Calculated properties

r2SCAN predicts that Cu2ZnS3 (space group Cc) has an atomic volume of 18.0 A^3/atom.